Relaxed structures from a DFT study of these cases:
- an O vacancy with 2 N in place of 2 O beside it near the interface of amorphous SiO2 on amorphous InGaZnO4
- an O vacancy near the interface of amorphous SiO2 on amorphous InGaZnO4

They can include metastable forms and reference structures, such as a clean host or a free molecule. Learned potentials proposed many of the starting structures, and made any amorphous part.

A periodic cell (Ga20In20N2O147Si35Zn20, charge +1, net moment 1 μB), relaxed in r2SCAN:
244
Lattice="11 0 0 0 11 0 0 0 26.3236" pbc="T T T"
O 6.644 4.543 0.034
Si 8.969 10.104 0.007
O 9.566 0.605 0.332
O 4.536 10.136 0.324
O 6.468 1.912 0.351
O 4.319 3.727 0.477
O 1.605 7.23 0.527
Zn 8.504 2.254 0.585
Zn 0.313 5.666 0.617
Ga 6.018 0.185 0.763
In 5.261 5.865 0.933
O 9.403 6.104 0.957
O 1.777 10.067 0.972
O 6.481 7.575 1.126
O 9.569 9.283 1.272
In 0.125 0.101 1.681
O 1.091 4.367 1.911
In 8.443 7.572 1.938
Zn 3.01 3.851 2.144
Ga 1.355 8.312 2.077
O 9.046 3.17 2.166
O 6.231 10.817 2.515
O 4.397 5.387 2.725
Ga 10.757 3.403 2.789
Zn 4.831 9.348 2.807
O 2.997 8.372 2.884
O 0.323 1.648 3.022
O 0.13 7.209 3.023
O 6.101 2.842 3.134
O 0.647 9.818 3.313
O 3.731 10.865 3.384
Zn 7.928 2.44 3.555
O 3.317 2.711 3.611
O 8.263 8.534 3.74
Ga 5.669 4.491 3.813
O 7.143 5.617 3.918
Zn 3.867 6.963 3.925
Zn 7.525 10.289 3.916
In 5.101 1.238 4.026
Ga 2.351 10.012 4.128
Zn 0.803 5.773 4.208
O 8.695 0.807 4.271
O 5.328 8.187 4.365
O 10.518 4.29 4.46
In 10.177 8.227 4.66
In 10.732 0.642 4.845
O 2.553 6.024 4.926
Zn 7.005 7.361 5.016
Ga 2.69 2.235 5.232
In 8.551 4.864 5.343
O 6.306 10.924 5.322
O 1.82 0.593 5.372
O 4.913 4.599 5.493
O 7.391 3.109 5.575
O 2.685 9.045 5.654
O 8.829 6.895 5.773
O 10.584 9.828 5.842
O 4.366 1.871 5.977
O 0.348 6.961 6.001
Zn 5.183 9.338 6.012
Ga 3.292 4.97 6.341
In 7.972 1.193 6.42
O 10.166 1.851 6.426
O 1.964 3.551 6.364
Ga 2.015 7.557 6.514
Zn 10.985 3.604 6.554
Ga 5.736 3.499 6.777
O 6.361 7.92 6.986
O 9.535 4.755 7.271
In 2.095 10.472 7.267
O 3.162 6.435 7.43
Ga 10.084 6.62 7.403
O 4.328 10.131 7.583
O 8.245 10.521 7.625
Ga 4.592 0.954 7.721
O 6.223 1.829 7.659
O 6.685 4.904 7.679
Zn 10.122 9.787 7.719
O 4.09 3.914 7.93
Ga 7.609 8.826 7.982
O 1.621 8.601 8.133
O 2.812 1.262 8.207
O 9.302 8.071 8.268
Zn 5.715 6.605 8.393
Zn 10.398 1.609 8.484
O 8.559 2.222 8.524
Ga 2.46 3.037 8.456
O 0.418 10.982 8.489
Ga 8.012 4.02 8.65
O 0.454 6.126 8.68
O 0.6 3.25 8.754
In 2.326 6.976 9.39
Ga 6.897 1.455 9.459
O 4.391 7.642 9.506
Ga 10.815 4.713 9.639
O 5.091 0.703 9.707
O 6.9 9.044 9.676
In 4.823 9.607 9.813
Zn 4.897 4.122 9.885
O 8.985 4.96 9.921
O 6.675 3.292 9.96
Zn 0.963 9.685 10.019
O 3.171 3.049 10.254
O 6.266 6.061 10.434
O 3.482 5.575 10.581
O 2.87 10.134 10.752
O 10.321 10.375 10.831
O 7.692 0.69 10.931
In 3.153 1.142 10.983
In 8.395 9.625 10.99
O 1.386 8.023 11.06
Ga 7.93 5.858 11.223
O 0.55 5.009 11.307
Ga 4.777 6.739 11.332
O 9.764 2.555 11.404
Zn 2.372 4.28 11.527
O 8.944 7.33 11.668
Ga 10.567 0.935 11.823
O 1.27 1.634 11.946
In 7.737 2.676 11.859
O 4.77 8.518 12.039
In 0.136 6.936 12.335
O 5.689 2.534 12.361
Zn 10.578 3.868 12.594
O 7.599 4.672 12.601
In 2.687 8.958 12.73
O 7.575 9.473 12.899
O 3.582 1.125 13.064
O 4.548 5.739 13.084
O 9.902 0.081 13.383
O 2.169 6.893 13.372
Si 5.087 1.552 13.544
O 2.429 4.192 13.459
Ga 5.739 9.21 13.546
O 5.907 0.148 13.643
O 10.211 5.526 13.619
Zn 8.496 7.878 13.587
Zn 7.885 0.222 13.743
O 10.396 8.414 13.67
O 1.345 10.197 13.741
In 5.931 4.237 13.904
Si 3.088 5.649 13.893
In 1.879 2.049 13.986
O 8.191 2.118 14.012
O 10.832 2.706 14.124
Si 10.81 9.913 14.122
O 6.572 7.74 14.406
O 4.037 9.235 14.494
O 5.07 2.546 14.792
Si 9.447 2.57 14.966
Si 9.724 5.476 15.16
O 8.608 6.665 15.379
O 9.066 4.049 15.52
O 3.369 5.688 15.486
O 6.326 5.289 15.563
Si 6.95 6.732 15.629
O 10.312 10.042 15.677
O 2.03 2.027 15.971
O 10.996 5.73 16.105
Si 4 9.71 16.063
O 9.694 1.565 16.204
O 5.322 10.621 16.248
O 7.841 10.799 16.44
O 2.682 10.525 16.493
Si 9.451 0.023 16.626
O 4.3 3.761 17.049
Si 3.522 5.154 17.012
Si 2.406 1.009 17.132
O 6.614 7.411 17.055
O 4.177 8.474 17.075
Si 6.451 0.218 17.212
O 6.255 1.817 17.361
O 2.022 5.015 17.636
Si 0.497 5.549 17.616
Si 4.897 2.546 17.899
Si 5.211 7.519 17.864
O 3.734 1.424 17.986
O 4.4 6.133 17.969
O 1.214 0.935 18.229
O 9.866 10.759 18.156
O 0.424 7.026 18.287
O 10.506 4.563 18.448
O 6.388 10.567 18.697
Si 10.843 0.721 19.025
O 9.985 2.08 19.241
O 5.654 8.114 19.317
O 5.293 3.111 19.378
O 2.456 8.172 19.566
Si 10.24 3.591 19.709
Si 1.027 7.419 19.715
Si 5.76 9.652 19.863
O 3.027 4.042 20.334
O 4.225 10.014 20.27
O 0.158 0.062 20.461
O 0.041 8.416 20.525
O 0.549 3.534 20.649
Si 4.606 3.883 20.595
O 1.257 6.065 20.566
O 9.009 4.121 20.654
O 5.171 5.392 20.8
Si 3.209 8.887 20.815
Si 1.685 4.587 21.017
O 6.597 9.837 21.229
Si 0.489 9.756 21.332
O 3.944 7.709 21.672
O 2.067 9.626 21.698
O 4.819 3.046 21.968
Si 4.926 6.468 21.977
Si 8.687 3.98 22.229
O 6.391 7.024 22.328
O 7.399 3.054 22.491
O 1.856 4.66 22.625
O 10.693 9.864 22.724
O 8.802 8.035 22.842
Si 6.582 10.394 22.763
O 5.931 0.873 22.877
Si 5.957 2.473 22.948
O 10.007 3.421 22.993
O 8.399 5.416 22.986
O 8.164 10.592 23.131
Si 7.726 6.892 23.179
O 4.299 5.637 23.255
Si 9.297 9.482 23.391
Si 2.83 5.19 23.782
O 5.848 9.394 23.779
O 2.183 6.52 24.447
O 5.594 2.974 24.459
Si 10.354 3.503 24.569
N 2.759 3.826 24.843
O 7.388 6.933 24.785
O 0.526 2.409 24.901
O 9.544 9.416 24.996
Si 2.121 2.309 25.109
O 10.687 4.985 25.146
O 2.703 9.086 25.164
O 8.921 3.212 25.314
N 2.795 0.96 25.606
In 8.49 5.318 25.641
Si 2.656 7.526 25.609
In 5.958 8.48 25.567
Si 5.683 3.228 26.047
O 4.222 7.161 25.987
Si 2.935 10.396 26.143
O 7.333 10.134 26.249

A periodic cell (Ga20In20N2O147Si35Zn20, charge +1, net moment 1 μB), relaxed in r2SCAN:
244
Lattice="11 0 0 0 11 0 0 0 26.3236" pbc="T T T"
O 6.718 4.496 0.024
Si 9.277 10.068 0.126
O 7.584 9.929 0.174
O 4.709 10.144 0.298
O 6.598 1.861 0.366
O 9.674 0.555 0.462
O 4.419 3.694 0.495
Zn 0.383 5.791 0.545
O 1.499 7.463 0.466
Zn 8.743 2.147 0.616
Ga 6.261 0.119 0.764
In 5.286 5.804 0.868
O 2.005 10.359 0.931
O 9.47 6.014 0.991
O 6.54 7.465 1.139
O 9.953 9.025 1.204
In 8.543 7.559 1.89
Ga 0.908 8.668 1.897
O 1.073 4.563 2
O 8.979 3.258 2.172
Zn 2.981 4.012 2.16
In 1.899 0.866 2.331
O 6.128 10.79 2.543
Zn 4.687 9.323 2.624
O 4.358 5.378 2.685
Ga 10.665 3.573 2.8
O 2.758 8.379 2.793
O 0.332 1.902 3.149
O 5.979 2.814 3.144
O 10.989 7.395 3.065
O 0.743 10.125 3.231
O 3.034 2.467 3.343
O 3.562 10.854 3.361
Zn 7.856 2.463 3.495
O 8.175 8.521 3.681
Ga 5.642 4.497 3.792
Zn 3.727 6.978 3.792
O 7.075 5.635 3.906
Zn 7.463 10.266 3.909
In 5.107 1.131 4.026
Zn 0.764 5.894 4.043
Ga 2.314 9.698 4.131
O 8.582 0.821 4.255
O 5.181 8.214 4.252
O 10.418 4.463 4.456
In 10.66 0.589 4.685
In 10.002 8.191 4.748
O 2.475 6.034 4.866
Zn 6.87 7.388 4.92
Ga 2.599 2.19 5.179
O 6.225 10.854 5.328
O 1.755 0.567 5.36
O 4.81 4.568 5.434
In 8.462 4.915 5.358
O 7.322 3.145 5.537
O 2.691 8.968 5.722
O 8.668 6.935 5.832
O 10.561 9.823 5.799
O 4.295 1.871 5.857
O 0.247 6.963 6.04
Zn 5.068 9.293 5.985
O 1.901 3.555 6.23
O 10.14 1.851 6.316
Ga 3.196 4.972 6.278
In 7.958 1.235 6.378
Zn 10.92 3.629 6.386
Ga 1.897 7.538 6.577
Ga 5.68 3.527 6.739
O 6.267 7.929 6.94
In 2.019 10.496 7.235
O 9.491 4.758 7.262
O 3.035 6.381 7.43
Ga 10.017 6.62 7.456
O 8.191 10.527 7.544
O 6.156 1.846 7.589
O 6.641 4.921 7.641
O 4.26 10.14 7.561
Ga 4.542 0.958 7.662
Zn 10.061 9.824 7.683
O 4.032 3.906 7.879
Ga 7.543 8.839 7.909
O 2.773 1.284 8.132
O 1.581 8.624 8.168
O 9.239 8.107 8.262
Zn 10.381 1.655 8.369
O 8.515 2.228 8.442
Zn 5.71 6.613 8.391
O 0.359 0.004 8.463
Ga 2.428 3.04 8.45
Ga 7.984 4.031 8.605
O 0.584 3.269 8.707
O 0.391 6.163 8.726
Ga 6.848 1.464 9.398
In 2.302 6.962 9.409
O 4.363 7.631 9.478
Ga 10.797 4.698 9.633
O 6.856 9.062 9.617
O 5.053 0.714 9.657
In 4.778 9.609 9.757
O 6.645 3.298 9.91
Zn 4.864 4.109 9.853
O 8.963 4.935 9.9
Zn 0.945 9.671 9.995
O 3.15 3.037 10.234
O 6.279 6.089 10.413
O 3.492 5.556 10.572
O 2.859 10.134 10.731
O 7.677 0.696 10.847
O 10.317 10.354 10.83
In 8.372 9.633 10.922
In 3.161 1.137 10.99
O 1.394 8.018 11.071
Ga 7.935 5.855 11.205
O 0.547 4.991 11.297
Ga 4.783 6.734 11.32
O 9.768 2.537 11.386
Zn 2.369 4.269 11.524
O 8.96 7.317 11.649
Ga 10.579 0.92 11.809
In 7.736 2.654 11.815
O 1.279 1.626 11.944
O 4.77 8.514 12.022
O 5.697 2.519 12.331
In 0.144 6.926 12.336
Zn 10.563 3.859 12.584
O 7.615 4.649 12.566
In 2.702 8.947 12.728
O 7.585 9.487 12.843
O 3.6 1.123 13.064
O 4.575 5.735 13.067
O 9.923 0.078 13.383
O 2.192 6.882 13.368
Si 5.109 1.551 13.531
O 2.458 4.185 13.451
Ga 5.759 9.211 13.518
O 5.931 0.148 13.641
O 10.234 5.519 13.621
Zn 8.512 7.897 13.552
Zn 7.91 0.214 13.746
O 10.409 8.412 13.669
O 1.367 10.189 13.732
In 5.967 4.236 13.89
Si 3.118 5.641 13.885
In 1.892 2.051 13.983
O 8.21 2.118 13.993
O 10.849 2.709 14.113
Si 10.832 9.91 14.119
O 6.621 7.756 14.382
O 4.075 9.238 14.49
O 5.111 2.55 14.774
Si 9.461 2.571 14.954
Si 9.752 5.476 15.166
O 8.643 6.671 15.38
O 9.082 4.05 15.511
O 6.355 5.308 15.537
O 3.414 5.677 15.475
Si 6.988 6.746 15.612
O 10.356 10.048 15.679
O 2.086 2.049 15.963
O 0.026 5.717 16.113
Si 4.045 9.716 16.06
O 9.722 1.572 16.193
O 5.374 10.613 16.262
O 7.888 10.796 16.438
O 2.734 10.547 16.476
Si 9.496 0.031 16.628
O 4.372 3.767 17.047
Si 3.577 5.149 17.004
O 6.643 7.429 17.033
Si 2.461 1.028 17.123
O 4.204 8.479 17.072
Si 6.505 0.214 17.224
O 6.307 1.814 17.372
O 2.076 4.996 17.622
Si 0.558 5.548 17.617
Si 4.954 2.554 17.912
Si 5.247 7.529 17.858
O 3.783 1.44 17.988
O 4.444 6.138 17.962
O 1.265 0.946 18.212
O 9.914 10.784 18.159
O 0.522 7.033 18.273
O 10.571 4.583 18.476
O 6.469 10.569 18.714
Si 10.906 0.734 19.025
O 10.067 2.099 19.258
O 5.71 8.119 19.306
O 5.351 3.125 19.388
O 2.55 8.178 19.565
Si 10.321 3.606 19.737
Si 1.117 7.432 19.704
Si 5.84 9.648 19.876
O 4.308 10.033 20.274
O 3.106 4.057 20.373
O 0.237 0.071 20.453
O 0.125 8.431 20.501
Si 4.686 3.893 20.623
O 1.34 6.085 20.566
O 0.63 3.563 20.679
O 9.085 4.122 20.681
O 5.255 5.402 20.837
Si 3.295 8.901 20.816
Si 1.766 4.617 21.046
Si 0.568 9.764 21.324
O 6.669 9.794 21.253
O 4.048 7.736 21.677
O 2.147 9.634 21.691
O 4.914 3.049 21.988
Si 5.025 6.495 22.002
Si 8.778 3.967 22.257
O 6.496 7.032 22.358
O 7.494 3.037 22.524
O 1.945 4.724 22.655
O 10.78 9.865 22.714
Si 6.686 10.374 22.782
O 6.019 0.851 22.855
O 8.905 8.03 22.901
Si 6.048 2.448 22.96
O 10.106 3.409 23.007
O 8.49 5.402 23.013
O 8.264 10.584 23.139
Si 7.83 6.883 23.214
O 4.38 5.703 23.297
Si 9.407 9.489 23.433
Si 2.895 5.298 23.814
O 5.978 9.408 23.853
O 5.674 2.92 24.475
O 2.242 6.637 24.455
Si 10.495 3.499 24.574
O 7.481 6.892 24.818
O 0.712 2.434 24.86
N 2.837 3.981 24.94
O 9.7 9.444 25.015
Si 2.305 2.404 25.089
O 10.807 4.994 25.129
O 2.794 9.199 25.139
O 9.088 3.181 25.356
N 3.108 1.106 25.565
Si 2.668 7.653 25.636
In 6.105 8.445 25.618
In 8.568 5.245 25.665
Si 5.785 3.157 26.066
O 4.207 7.232 26.087
Si 3.135 10.508 26.065

A periodic cell (Ga20In20N2O147Si35Zn20, charge +2), relaxed in r2SCAN:
244
Lattice="11 0 0 0 11 0 0 0 26.3236" pbc="T T T"
O 6.404 4.443 0.043
O 7.373 9.873 0.015
Si 9.035 9.915 0.148
O 4.268 2.79 0.273
O 6.792 1.835 0.417
In 4.713 5.791 0.44
O 1.258 7.818 0.431
O 2.189 0.572 0.528
O 9.509 0.332 0.646
Ga 6.192 0.14 0.719
Zn 8.882 2.047 0.732
Zn 0.201 5.988 0.758
O 9.215 5.964 1.12
O 6.097 7.502 1.182
O 9.484 8.809 1.28
Ga 0.277 8.675 1.809
In 7.981 7.2 2.103
O 8.828 3.264 2.238
O 0.819 4.731 2.176
In 1.877 1.055 2.427
O 6.002 10.584 2.444
O 4.34 5.289 2.46
Zn 5.066 8.803 2.461
O 3.188 8.233 2.586
Ga 10.492 3.602 2.865
Zn 2.608 4.407 2.878
O 0.857 10.063 2.896
O 0.158 1.908 3.123
O 5.885 2.717 3.109
O 10.927 7.4 3.125
O 3.419 10.96 3.332
Zn 7.748 2.387 3.512
O 2.893 2.635 3.511
Ga 5.617 4.47 3.603
Ga 2.446 9.46 3.724
O 7.079 5.634 3.777
Zn 3.791 6.859 3.806
O 8.007 8.456 3.751
Zn 7.379 10.247 3.863
In 5.002 1.056 4.009
Zn 0.584 5.894 4.167
O 8.506 0.763 4.26
O 5.192 8.063 4.41
O 2.47 5.667 4.538
O 10.302 4.415 4.565
In 10.588 0.645 4.704
In 9.863 8.186 4.747
Zn 6.83 7.324 5.121
Ga 2.558 2.243 5.293
O 4.83 4.613 5.317
O 6.152 10.832 5.298
O 1.596 0.721 5.41
In 8.36 4.854 5.395
O 7.243 3.099 5.5
O 2.519 9.006 5.491
O 10.506 9.827 5.71
O 4.282 1.901 5.878
O 8.634 6.865 5.856
O 0.225 6.942 5.977
Zn 5.031 9.272 5.995
Ga 3.202 5.002 6.21
In 7.879 1.207 6.386
O 10.016 1.845 6.353
O 1.858 3.61 6.367
Zn 10.854 3.595 6.458
Ga 1.802 7.686 6.538
Ga 5.617 3.511 6.662
O 6.267 7.948 7.039
In 1.971 10.556 7.127
O 2.993 6.491 7.225
O 9.439 4.744 7.293
Ga 9.997 6.585 7.442
O 4.166 10.142 7.504
O 8.175 10.514 7.541
O 6.117 1.847 7.594
O 6.625 4.909 7.565
Zn 10.049 9.831 7.62
Ga 4.504 0.951 7.669
O 4.012 3.987 7.82
Ga 7.55 8.847 7.998
O 2.738 1.316 8.124
O 1.54 8.683 8.102
O 9.263 8.105 8.223
O 0.326 0.008 8.427
Zn 10.306 1.637 8.414
Ga 2.367 3.089 8.374
Zn 5.716 6.592 8.401
O 8.456 2.238 8.489
Ga 7.936 4.047 8.609
O 0.512 3.251 8.738
O 0.403 6.132 8.674
In 2.273 6.997 9.335
Ga 6.793 1.513 9.411
O 4.322 7.646 9.422
O 5.014 0.709 9.642
Ga 10.751 4.706 9.637
O 6.859 9.11 9.689
Zn 4.803 4.133 9.805
In 4.751 9.611 9.777
O 6.582 3.346 9.908
O 8.919 4.988 9.885
Zn 0.895 9.732 9.975
O 3.1 3.08 10.169
O 6.258 6.14 10.394
O 3.444 5.589 10.524
O 2.814 10.167 10.707
O 10.286 10.46 10.825
O 7.619 0.764 10.875
In 3.08 1.178 10.93
O 1.343 8.057 11.005
In 8.351 9.739 10.997
Ga 7.912 5.904 11.2
O 0.49 5.046 11.297
Ga 4.74 6.754 11.291
O 9.748 2.616 11.406
Zn 2.311 4.295 11.478
O 8.948 7.348 11.679
Ga 10.555 1 11.849
In 7.726 2.694 11.84
O 1.252 1.708 11.94
O 4.752 8.553 11.963
O 5.673 2.583 12.326
In 0.125 6.985 12.334
Zn 10.537 3.949 12.625
O 7.613 4.697 12.565
In 2.672 9.004 12.683
O 7.591 9.541 12.921
O 3.562 1.156 13.002
O 4.539 5.762 13.025
O 2.18 6.934 13.314
O 9.883 0.131 13.398
O 2.419 4.222 13.407
Si 5.064 1.57 13.481
Ga 5.738 9.231 13.481
O 5.9 0.185 13.594
Zn 8.511 7.925 13.575
O 10.339 5.592 13.733
O 10.403 8.478 13.678
O 1.348 10.262 13.687
Si 3.08 5.677 13.844
Zn 7.868 0.244 13.928
In 5.932 4.274 13.853
In 1.879 2.096 13.988
O 8.176 2.167 14.018
O 10.819 2.748 14.103
Si 10.825 9.978 14.12
O 6.564 7.719 14.292
O 4.052 9.28 14.427
O 5.039 2.58 14.722
Si 9.438 2.638 14.961
Si 9.756 5.539 15.246
O 3.359 5.697 15.433
O 8.613 6.726 15.352
O 9.052 4.113 15.505
O 6.346 5.304 15.508
Si 6.949 6.757 15.556
O 10.404 10.142 15.694
O 1.995 2.068 15.982
Si 4.026 9.749 16.002
O 9.728 1.669 16.215
O 5.383 10.612 16.199
O 7.9 10.894 16.279
O 10.897 5.75 16.352
O 2.736 10.604 16.418
Si 9.508 0.122 16.615
O 6.579 7.461 16.95
O 4.388 3.791 16.96
Si 3.543 5.144 16.955
O 4.143 8.496 16.992
Si 6.516 0.254 17.131
Si 2.422 1.044 17.131
O 6.27 1.84 17.312
O 2.069 4.883 17.593
Si 0.571 5.465 17.786
Si 5.187 7.553 17.783
Si 4.934 2.599 17.877
O 4.381 6.165 17.901
O 3.747 1.5 17.969
O 1.255 0.853 18.243
O 9.818 10.878 18.165
O 0.67 6.904 18.516
O 6.589 10.575 18.591
O 10.662 4.487 18.72
Si 10.919 0.629 19.106
O 5.693 8.166 19.197
O 5.345 3.224 19.32
O 10.24 2.025 19.564
O 2.683 8.248 19.598
Si 5.921 9.682 19.754
Si 1.412 7.282 19.883
Si 10.509 3.537 20.022
O 4.423 10.19 20.16
O 0.194 10.739 20.413
O 1.945 5.944 20.622
Si 4.917 3.924 20.695
O 5.11 5.538 20.743
O 0.403 8.118 20.834
Si 3.442 9.065 20.782
O 0.842 3.569 20.919
O 3.354 3.668 20.968
O 9.33 4.021 21.067
O 6.812 9.734 21.093
Si 2.048 4.513 21.357
Si 0.692 9.602 21.436
O 4.334 7.997 21.615
O 2.293 9.742 21.703
O 5.779 3.287 21.901
Si 5.125 6.637 21.928
O 6.699 6.843 22.259
Si 6.811 10.267 22.633
O 6.215 0.781 22.683
Si 9.134 3.825 22.657
O 10.909 9.71 22.835
Si 6.467 2.333 22.979
O 8.052 2.682 23.015
O 2.065 4.818 22.96
O 9.029 7.822 23.063
O 8.375 10.391 23.063
O 4.407 6.067 23.281
Si 7.869 6.747 23.332
O 10.536 3.5 23.414
O 8.525 5.211 23.387
Si 9.501 9.326 23.492
O 6.017 9.292 23.628
Si 2.965 5.719 23.96
O 5.815 2.692 24.442
O 2.16 7.088 24.357
N 3.059 1.528 24.658
O 7.323 6.839 24.889
Si 10.91 3.776 24.977
O 9.678 9.371 25.097
O 2.509 9.662 25.141
N 3.357 4.763 25.336
O 10.906 5.349 25.309
O 1.323 3.061 25.519
Si 2.997 3.088 25.484
In 5.942 8.487 25.467
Si 2.437 8.103 25.594
Si 3.153 0.072 25.68
O 9.525 3.295 25.751
In 8.419 5.135 25.767
Si 5.818 2.944 26.036
O 3.986 7.688 26.043
O 4.702 10.671 26.069

A periodic cell (Ga20In20N2O147Si35Zn20, charge +2), relaxed in r2SCAN:
244
Lattice="11 0 0 0 11 0 0 0 26.3236" pbc="T T T"
O 6.642 4.557 0.045
Si 8.967 10.121 0.002
O 9.559 0.622 0.337
O 4.521 10.16 0.334
O 6.462 1.926 0.37
O 4.324 3.736 0.508
O 1.615 7.223 0.542
Zn 8.496 2.269 0.588
Zn 0.309 5.676 0.624
Ga 6.018 0.195 0.76
In 5.272 5.883 0.943
O 9.397 6.112 0.964
O 1.765 10.061 0.977
O 6.473 7.607 1.145
O 9.57 9.304 1.273
In 0.118 0.115 1.677
In 8.445 7.595 1.927
O 1.092 4.438 2.007
Ga 1.35 8.33 2.064
O 9.047 3.182 2.173
Zn 3.018 3.865 2.151
O 6.229 10.829 2.517
O 4.397 5.405 2.735
Ga 10.75 3.409 2.806
Zn 4.832 9.355 2.791
O 2.983 8.391 2.9
O 0.33 1.66 3.024
O 0.124 7.236 3.018
O 6.103 2.856 3.147
O 0.637 9.847 3.329
O 3.739 10.865 3.41
Zn 7.929 2.452 3.557
O 3.323 2.716 3.617
O 8.262 8.539 3.746
Ga 5.665 4.506 3.819
O 7.14 5.628 3.934
Zn 3.862 6.975 3.925
Zn 7.532 10.298 3.902
In 5.107 1.245 4.025
Zn 0.83 5.757 4.11
Ga 2.351 10.003 4.126
O 8.697 0.82 4.277
O 5.324 8.198 4.364
O 10.516 4.298 4.483
In 10.177 8.226 4.665
In 10.739 0.638 4.836
O 2.538 6.042 4.929
Zn 7.005 7.374 5.008
Ga 2.695 2.235 5.233
In 8.548 4.876 5.349
O 6.319 10.931 5.325
O 1.82 0.599 5.39
O 4.91 4.609 5.499
O 7.394 3.116 5.59
O 2.672 9.05 5.666
O 8.815 6.906 5.792
O 10.551 9.837 5.849
O 4.371 1.875 5.989
O 0.332 6.97 6.011
Zn 5.186 9.35 6.003
Ga 3.285 4.976 6.335
In 7.966 1.187 6.411
O 10.172 1.854 6.429
O 1.97 3.549 6.374
Zn 10.985 3.623 6.517
Ga 2.002 7.551 6.501
Ga 5.736 3.5 6.774
O 6.359 7.93 6.983
O 9.533 4.758 7.286
In 2.11 10.477 7.267
O 3.151 6.44 7.428
Ga 10.076 6.633 7.41
O 4.337 10.135 7.582
Ga 4.606 0.957 7.725
O 6.233 1.835 7.668
O 6.679 4.903 7.695
Zn 10.107 9.807 7.719
O 8.226 10.545 7.671
O 4.094 3.922 7.935
Ga 7.604 8.832 7.983
O 2.828 1.256 8.245
O 1.621 8.617 8.155
O 9.3 8.089 8.285
Zn 5.708 6.602 8.376
Zn 10.414 1.631 8.459
O 8.574 2.223 8.54
Ga 2.469 3.043 8.454
O 0.418 10.992 8.497
Ga 8.022 4.022 8.644
O 0.444 6.142 8.693
O 0.612 3.254 8.761
In 2.327 6.97 9.383
Ga 6.925 1.438 9.456
O 4.396 7.634 9.501
Ga 10.816 4.715 9.633
O 5.122 0.687 9.719
O 6.901 9.024 9.686
In 4.827 9.597 9.806
Zn 4.915 4.128 9.869
O 8.984 4.953 9.935
O 6.691 3.274 9.972
Zn 0.968 9.655 9.982
O 3.193 3.052 10.257
O 6.252 6.035 10.438
O 3.467 5.581 10.582
O 2.868 10.121 10.736
O 10.337 10.348 10.815
In 3.151 1.132 10.943
O 7.727 0.678 10.953
In 8.419 9.566 10.98
O 1.379 8.025 11.062
Ga 7.922 5.863 11.214
O 0.548 5.002 11.308
Ga 4.768 6.735 11.327
O 9.788 2.545 11.395
Zn 2.378 4.275 11.521
O 8.93 7.34 11.67
Ga 10.582 0.916 11.801
In 7.765 2.7 11.848
O 1.28 1.619 11.933
O 4.767 8.512 12.039
In 0.148 6.925 12.343
O 5.718 2.528 12.374
Zn 10.604 3.858 12.595
O 7.607 4.682 12.604
In 2.684 8.961 12.724
O 7.575 9.464 12.899
O 3.596 1.105 13.033
O 4.543 5.729 13.079
O 9.891 0.062 13.351
O 2.169 6.889 13.367
Si 5.09 1.531 13.528
O 2.421 4.183 13.453
O 5.92 0.135 13.647
O 10.216 5.515 13.614
Zn 8.494 7.87 13.605
Ga 5.726 9.193 13.553
Zn 7.893 0.224 13.688
O 10.389 8.407 13.663
O 1.332 10.201 13.731
In 5.936 4.253 13.888
Si 3.082 5.639 13.893
In 1.887 2.029 13.971
O 8.191 2.105 13.997
O 10.83 2.684 14.11
Si 10.799 9.907 14.118
O 6.578 7.721 14.39
O 4.032 9.234 14.492
O 5.062 2.553 14.759
Si 9.446 2.557 14.959
Si 9.729 5.463 15.158
O 8.609 6.655 15.367
O 9.058 4.038 15.498
O 3.371 5.678 15.48
O 6.33 5.278 15.559
Si 6.953 6.722 15.632
O 10.29 10.041 15.663
O 2.056 2.02 15.95
O 10.995 5.711 16.105
Si 3.993 9.705 16.069
O 9.689 1.556 16.194
O 5.314 10.618 16.241
O 7.83 10.794 16.441
O 2.673 10.52 16.491
Si 9.438 0.017 16.63
O 4.302 3.751 17.036
Si 3.521 5.144 17.011
O 6.609 7.409 17.046
Si 2.403 1.007 17.13
O 4.174 8.463 17.069
Si 6.442 0.214 17.213
O 6.242 1.814 17.346
O 2.021 5.005 17.629
Si 0.497 5.54 17.621
Si 4.892 2.543 17.907
Si 5.207 7.513 17.868
O 3.727 1.421 17.987
O 4.405 6.122 17.961
O 1.195 0.952 18.203
O 9.864 10.755 18.153
O 0.425 7.024 18.274
O 10.505 4.555 18.45
O 6.374 10.568 18.697
Si 10.838 0.723 19.023
O 9.974 2.077 19.243
O 5.657 8.113 19.312
O 5.293 3.111 19.378
O 2.455 8.161 19.566
Si 10.241 3.586 19.717
Si 1.022 7.416 19.709
Si 5.753 9.65 19.867
O 3.031 4.04 20.328
O 4.216 10.006 20.266
O 0.172 0.058 20.448
O 1.242 6.05 20.543
O 0.036 8.413 20.518
O 0.556 3.518 20.647
Si 4.61 3.885 20.6
O 9.019 4.128 20.666
O 5.174 5.394 20.8
Si 3.205 8.877 20.818
Si 1.687 4.581 21.01
O 6.59 9.84 21.231
Si 0.488 9.752 21.327
O 3.945 7.704 21.674
O 2.063 9.614 21.7
O 4.825 3.051 21.972
Si 4.925 6.463 21.985
Si 8.694 3.983 22.24
O 6.39 7.023 22.337
O 7.406 3.056 22.495
O 1.857 4.685 22.615
O 10.686 9.871 22.714
O 8.801 8.037 22.849
Si 6.575 10.399 22.764
O 5.928 0.879 22.883
Si 5.963 2.478 22.953
O 10.015 3.427 23.006
O 8.401 5.417 23.008
O 8.156 10.593 23.135
Si 7.725 6.896 23.185
O 4.301 5.631 23.259
Si 9.295 9.488 23.388
Si 2.841 5.151 23.796
O 5.836 9.403 23.781
O 5.611 2.978 24.469
O 2.194 6.48 24.479
Si 10.348 3.497 24.585
N 2.794 3.779 24.811
O 7.389 6.943 24.794
O 0.501 2.389 24.935
O 9.547 9.431 24.996
Si 2.107 2.315 25.074
O 10.689 4.973 25.176
O 2.697 9.069 25.172
O 8.903 3.219 25.314
N 2.738 0.938 25.588
In 8.492 5.325 25.639
Si 2.662 7.508 25.616
In 5.963 8.483 25.561
O 4.232 7.171 26.002
Si 5.684 3.241 26.052
Si 2.924 10.382 26.14
O 7.33 10.144 26.25
